Simulation summary

BaHAt in P4/nmm was studied in PET-MAD-S 1.6 (machine-learned potential), where its wavenumber of the lowest-lying optical phonon at the Brillouin zone centre (negative if imaginary) equals 45.89 1/cm.
Within PBEsol, Mo2Ru3Ni in P3m1 is found to have a wavenumber of the lowest-lying optical phonon at the Brillouin zone centre (negative if imaginary) of 66.95 1/cm.
Au2Ag3In2 in No. 12 was studied in PBEsol, where its wavenumber of the lowest-lying optical phonon at the Brillouin zone centre (negative if imaginary) equals 51.87 1/cm.
Within PBEsol, Ti4Pd4Au3 in I4/mmm is found to have a wavenumber of the lowest-lying optical phonon at the Brillouin zone centre (negative if imaginary) of 49.41 1/cm.
Hg2ZnSeTe2 in Cm was studied in PET-OMat-S+D3(BJ) (machine-learned potential), where its wavenumber of the lowest-lying optical phonon at the Brillouin zone centre (negative if imaginary) equals 19.88 1/cm.
Within PET-MAD-S 1.6 (machine-learned potential), BeZnGe2As4 in No. 121 is found to have a wavenumber of the lowest-lying optical phonon at the Brillouin zone centre (negative if imaginary) of 88.96 1/cm.
Ga2AlPAs2 in No. 44 was studied in PET-OMat-S (machine-learned potential), where its wavenumber of the lowest-lying optical phonon at the Brillouin zone centre (negative if imaginary) equals 75.61 1/cm.
TiTaSi in P4/nmm was studied in PET-MAD-S 1.6 (machine-learned potential), where its wavenumber of the lowest-lying optical phonon at the Brillouin zone centre (negative if imaginary) equals 90.23 1/cm.
Within PBEsol, CaPt4Ge2 in P42/mnm is found to have a wavenumber of the lowest-lying optical phonon at the Brillouin zone centre (negative if imaginary) of 54.58 1/cm.
Within PET-OMat-S (machine-learned potential), Au3Bi5Sb in P31m is found to have a wavenumber of the lowest-lying optical phonon at the Brillouin zone centre (negative if imaginary) of 34.26 1/cm.
Within PET-OMat-S (machine-learned potential), Y2NiGe in P21/m is found to have a wavenumber of the lowest-lying optical phonon at the Brillouin zone centre (negative if imaginary) of 80.78 1/cm.
GaAl2PAs2 in Immm was studied in PET-OMAD-S (machine-learned potential), where its wavenumber of the lowest-lying optical phonon at the Brillouin zone centre (negative if imaginary) equals 72.98 1/cm.